Computed values

| Compound | Symmetry | Theory | Result |
|---|---|---|---|
| monoclinic YAcB2O6 | C2/c | r²SCAN | mean Bader charge (Y) 2.33 e; mean Bader charge (Ac) 2.38 e; mean Bader charge (B) 2.40 e; mean Bader charge (O) -1.59 e |
| orthorhombic AlPt5Sc2 | Pbam | r²SCAN | states at the Fermi level 0.58 per eV per atom |
| CrP3O9 | P-6c2 | r2SCAN+U shifted to the HSE06 gap | refractive index at long wavelengths 1.58; electronic permittivity 2.51; refractive index at 589 nm 1.60; birefringence at long wavelengths 0.046; birefringence at 589 nm 0.050; Abbe number 60 |
| orthorhombic AgCa3O4 | Cmmm | r²SCAN | largest spin moment within a sphere 0.37 μB |